First-principles data

| Formula | Space group | Case | Method | Remark | Result | experiment |
|---|---|---|---|---|---|---|
| Cu5P2(010) surface | Ibam | 11.1 Å thin film | PBEsol | - | work function 4.56 eV | - |
| NbPt3Ni8 | P3m1 | neutral Ni vacancy (site 1 of 4), 36-atom cell, from the pure elements | r²SCAN | - | formation energy 1.08 eV | - |
| Mg4Ag4Zn7Ga | C2 | two solute atoms far from each other | PBEsol | doubtful: the cell, or its vacuum, may be too small for this result | interaction energy of the pair (negative for attraction) 0.015 eV | - |
| Mg2Au3Ag4(100) surface | C2/m | 8.7 Å thin film | HSE12s+SOC | - | density of states within about 0.2 eV of the Fermi level 0.259 states/eV per atom | - |
| InGa3Al2As6 | P1 | tin-for-indium substitution, 1 out of 4 | AM05 | - | calculated widest gap near the Fermi level 0.531 eV; calculated gap between filled and empty levels 0.000 eV | - |
| Ti2Co3Ir2Pt | C2/m | - | LDA (VWN) | - | density of states within about 0.4 eV of the Fermi level 1.082 states/eV per atom | - |
| Zr2TaSiC4 | P3m1 | phosphorus-for-silicon substitution, 1 out of 4 | r2SCAN+SOC | - | density of states within about 0.4 eV of the Fermi level 0.337 states/eV per atom | - |
| PtV2Se6 | C2/m | sheet, 2 layers | r²SCAN | - | work function 5.61 eV | - |
| Cu2GaAlO4 | Imm2 | lead-for-copper substitution (site 2 of 3), 1 out of 8 | HSE06 | doubtful: it includes the strain energy of another functional's geometry | substitution energy 2.06 eV | - |
| Ir5Rh4(010) surface | Immm | 8.1 Å thin film | HSE06 | - | calculated band gap 0.00 eV | - |
| WHfTe2S2 | Cm | - | rev-vdW-DF2 | doubtful: it includes the strain energy of another functional's geometry | formation energy -0.74 eV/atom | - |
| Mg4Ag3Ge | R-3m | - | r²SCAN | - | volume 18.2 Å³/atom | - |
| Ca3Ni6Cu2Al | C2/m | neutral calcium vacancy defect (16-fold site), 36 atoms/cell | PBEsol | - | density of states within about 0.4 eV of the Fermi level 0.697 states/eV per atom | - |
| Ta2Se | P4/nmm | tungsten-for-tantalum substitution (14-fold site), 1 out of 16 | r²SCAN | doubtful: it includes the strain energy of another functional's geometry | substitution energy 0.48 eV | - |
| TaPt9Cu2 | P4/mmm | niobium-for-tantalum substitution, 1 out of 4 | HSE12 | - | density of states within about 0.4 eV of the Fermi level 0.579 states/eV per atom | - |
| CoPTe | Pmn2_1 | - | PBEsol | - | density of states within about 0.4 eV of the Fermi level 0.288 states/eV per atom | - |
| Co2CuSn4 | R-3m | (0001) surface, 8.7 Å film | r²SCAN | - | work function 4.26 eV | - |
| Ti2NiAl(100) surface | I4/mmm | 10.3 Å thin film | optPBE-vdW | doubtful: it includes the strain energy of another functional's geometry | surface energy 1.84 J/m2 | - |
| CoNi4Cu3 | P2/m | neutral nitrogen in an interstitial position, 32-atom supercell, elemental reference states | SevenNet-l3i5 (machine-learned potential) | - | formation energy 0.29 eV | - |
| CeNiAl3Si | Cm | - | HSE06 | - | formation energy -0.58 eV/atom | - |
| HfCu4Al | F-43m | gold-for-copper substitution, 1 out of 16 | LDA | - | density of states within about 0.4 eV of the Fermi level 0.459 states/eV per atom | - |
| Zr4SnPN2(11-20) surface | P-6m2 | 6.7 Å thin film | HSE06 | - | work function 3.41 eV | - |
| Mg5Sb | Cmmm | (100) surface, 8.9 Å film | r2SCAN+D3(BJ) | - | calculated band gap 0.00 eV | - |
| Li2NiO2(0001) surface | P-3m1 | 4.9 Å thin film | r²SCAN | - | largest spin moment on one atom 1.616 μB | - |
| Sc3NiGa3Ge2(10-10) surface | P-62m | 17.2 Å thin film | LDA | - | work function 3.62 eV | - |
| La2Co2Ge2N(010) surface | C2/m | 5.9 Å thin film | LDA | doubtful: it includes the strain energy of another functional's geometry | surface energy 1.65 J/m2 | - |
| HfZrAg(100) surface | P4/nmm | 6.2 Å thin film | HSE06 | doubtful: it includes the strain energy of another functional's geometry | surface energy 1.71 J/m2 | - |
| Ti5Mo3Al4N4 | P3m1 | gallium-for-aluminum substitution (site 3 of 4), 25% Ga doping | WC | - | density of states within about 0.4 eV of the Fermi level 0.552 states/eV per atom | - |
| ordered Sn0.125Ge0.6875Si0.1875 | Pm | neutral silicon antisite on the germanium site (site 5 of 11), 32 atoms/cell | r²SCAN | - | calculated gap between filled and empty levels 0.020 eV | - |
| wurtzite boron phosphide(10-10) surface | - | 13.8 Å thin film | PBEsol | - | ionization energy 4.92 eV | - |
| GeS2 | I-42d | Br substituting for S, 1 in 32 | PBEsol | - | calculated widest gap near the Fermi level 1.497 eV; calculated gap between filled and empty levels 0.151 eV | undoped GeS2 (amorphous): optical gap 3.07 eV |
| rock salt gallium(III) phosphide(001) surface | - | 10.2 Å thin film | rSCAN | - | work function 4.89 eV | GaP (F-43m): work function 4.7 eV |